Calculated properties

Q: What does rev-vdW-DF2 give for monoclinic PbSn<sub>3</sub>O<sub>4</sub> (space group #8)?
A: The electron effective mass is 0.31 m_0.

Experimentally, CdTe (F-43m) has a shear modulus of 14.2 GPa. Experimentally, CdTe (zincblende, F-43m) has a Young's modulus of 37 GPa.
Task: estimate the PET-OMAD-S (machine-learned potential) result for wurtzite CdTe (space group P63mc).
Answer: G<sub>VRH</sub> 13.05 GPa, Young's modulus (Voigt–Reuss–Hill average) 35.34 GPa, C<sub>11</sub> 57.93 GPa, C<sub>12</sub> 33.95 GPa, C<sub>13</sub> 27.89 GPa and C<sub>33</sub> 68.59 GPa

Task: estimate the DFT (PBE) result for CuAu-I-type MnNi.
Answer: formation energy per atom 0.0 eV atom⁻¹

Q: What does DFT (PBEsol) give for trigonal ordered Ga<sub>0.5</sub>Al<sub>0.5</sub>N (space group #156)?
A: The formation energy per atom is -1.0 eV atom⁻¹.

Task: estimate the r2SCAN meta-GGA result for Nb2ZrTi2N5 (space group Cm) (on the lattice of Hf2ZrTi2N5).
Answer: D(E) averaged from about 0.2 eV below to about 0.2 eV above E<sub>F</sub> 0.412 states/eV per atom

Task: estimate the rev-vdW-DF2 result for rhombohedral C (space group #166) (under biaxial strain of -1.6% in the (0001) plane).
Answer: lowest zone-center optical phonon frequency (negative if imaginary) 14.28 cm^-1

Task: estimate the MACE-MPA-0 (machine-learned potential) result for cubic Nb<sub>2</sub>Cd<sub>3</sub>Bi<sub>4</sub> (space group #215).
Answer: longitudinal wave speed c<sub>L</sub> in a polycrystal 2.710 km/s, isotropic aggregate V<sub>S</sub> 1.011 km/s and Debye temperature (elastic) 107.9 K

Q: What does DFT (PBE) give for tetragonal Co<sub>2</sub>NiSi<sub>6</sub> (space group #139) (under biaxial strain of +0.8% in the (110) plane)?
A: The D(E) averaged from about 0.2 eV below to about 0.2 eV above E<sub>F</sub> is 0.260 states/eV per atom, the strain-induced change in total energy is 1.032 meV atom⁻¹ and the mean in-plane normal stress in the tension-positive convention is 1.631 GPa.

Q: What does DFT (PBE) give for monoclinic ordered Mg<sub>0.25</sub>Zn<sub>0.75</sub>O (space group #8) (Cm ordering, 46% unlike pairs)?
A: The mean atomic volume is 12 Å³ per atom.

In experiments on unstrained Si (4H, P63/mmc), the optical gap is 1.2 eV (single crystal).
Q: What does DFT (PBE) give for lonsdaleite Si (+1% (10-10) biaxial strain, out-of-plane dimension fixed)?
A: The calculated band-gap energy is 0.4 eV.

Task: estimate the DFT-LDA result for CrNb3S6 (space group P6322) (spins ferromagnetic) (remark: doubtful: it includes the strain energy of another functional's geometry).
Answer: formation energy per atom -1.3 eV atom⁻¹

Task: estimate the r2SCAN meta-GGA result for tetragonal ordered PbHf<sub>0.5</sub>Ti<sub>0.5</sub>O<sub>3</sub> (space group #99) (under biaxial strain of +1.5% in the (100) plane).
Answer: electron effective mass 0.57 m_0

Task: estimate the HSE06@PBE result for monoclinic ordered Sn<sub>0.5</sub>GeSi<sub>1.5</sub>N<sub>4</sub> (space group #6) (+2% axial strain along [001] at fixed cross-section).
Answer: calculated band-gap energy 3.5 eV

Q: What does EAM (force field) give for monoclinic Au<sub>7</sub>Cu<sub>3</sub> (space group #5)?
A: The bulk modulus is 203 GPa.

Q: What does SevenNet-0 (machine-learned potential) give for rhombohedral ordered MgSn<sub>0.5</sub>Si<sub>0.5</sub>O<sub>3</sub> (space group #146) (remark: without LO-TO splitting)?
A: The maximum zone-center phonon frequency (no LO-TO splitting) is 675 cm^-1.

Task: estimate the DFT (PBE) result for orthorhombic InAuO (space group #67) (remark: doubtful: it includes the strain energy of another functional's geometry).
Answer: formation energy per atom -0.3 eV atom⁻¹